Calculated properties

| Compound | Space group | Method | Remark | Bulk modulus [GPa] |
|---|---|---|---|---|
| MgCdIn4Se8 | F-43m | PET-OMAD-S (machine-learned potential) | - | 56 |
| orthorhombic BaPbRu₂O₆ | Imm2 | SevenNet-0 (machine-learned potential) | - | 133 |
| tetragonal Mn₂Ni | I4/mmm | MEAM (force field) | not the ground state | 148 |
| rhombohedral Si₅Sn | R32 | PET-MAD-S 1.6 (machine-learned potential) | - | 66 |
| tetragonal PdAgAl₄ | P4/mmm | PET-OMat-S (machine-learned potential) | - | 89 |
| monoclinic AsPO₅ | Cc | MACE-MPA-0 (machine-learned potential) | - | 31 |
| tetragonal CoNiB₂ | P4/mmm | MACE-MPA-0 (machine-learned potential) | - | 364 |
| In2AlP2As | P3m1 | r2SCAN | - | 71 |